DFT results

Within ωB97X-D3(BJ), the homogeneous gas reaction in which SiH<sub>2</sub>ICH<sub>2</sub>CH<sub>3</sub> and Zn(C<sub>2</sub>H<sub>5</sub>)<sub>2</sub> swap ligands to yield SiH<sub>2</sub>(CH<sub>2</sub>CH<sub>3</sub>)<sub>2</sub> and Zn(C<sub>2</sub>H<sub>5</sub>)I is found to have a Si–I bond distance (reacting bond, first reactant) of 2.43 Å, a Mayer bond order (MBO) of the reactive Si–I bond in the first reactant of 1.11, a Hirshfeld atomic charge on silicon in reactant 1 of 0.30 e, a reacting Zn-C bond distance in reactant 2 of 1.96 Å, a MBO of the reacting Zn–C bond in reactant 2 of 0.97 and a Hirshfeld charge on Zn in the second reactant of 0.48 e.